DFT results

Within HISS, carbon on the oxygen site with added hydrogen near the interface of a-SiO2 on a-InGaZnO4 (within non-crystalline InGaZnO4, 1.7 Å from interface no. 1) (remark: one site in one model; one charge is only metastable; the passivant doesn't stay bonded at the defect; includes a wider rearrangement of the stack; the same calculation in HSE06 missed its lab check) is found to have a +3/+2 trap level above the valence band edge of amorphous InGaZnO4 of 3.69 eV.

an O vacancy with added NH near the interface of amorphous Al2O3 on amorphous InGaZnO4 (within non-crystalline InGaZnO4, 0.2 Å from interface no. 1) was studied in HISS (remark: one site in one model; the passivant doesn't stay bonded at the defect; includes a wider rearrangement of the stack; an unsure charge correction; the same calculation in HSE06 missed its lab check), where its +6/+5 trap level above the valence band edge of amorphous InGaZnO4 equals 1.74 eV.